LDA run on TlAlPSb (Pmm2) (remark: doubtful: it includes the strain energy of another functional's geometry) finished: formation energy from the elements = 0.00 eV per atom
HSE06+D3(BJ) run on NbS2 (R3m) finished: formation energy from the elements = -1.25 eV per atom [experiment: NbS2 (phase not stated): formation enthalpy -356 kJ/mol (298.15 K)]